| Formula | Space group | Functional | Magnetic moment per atom [Bohr magnetons per atom] |
|---|---|---|---|
| caesium cadmium triiodide (CsCdI3) | Pm-3m, cubic | r2SCAN | 0.00 |
| potassium hexafluoroplatinate(V) (KPtF6) | R-3, rhombohedral | PBE | 0.12 |
| Ca1 Ni2 Sb2 Zr1 | P-4m2, tetragonal | PBE | 0.00 |
| Ra2UZrO6 | Fm-3m | r2SCAN+U | 0.00 |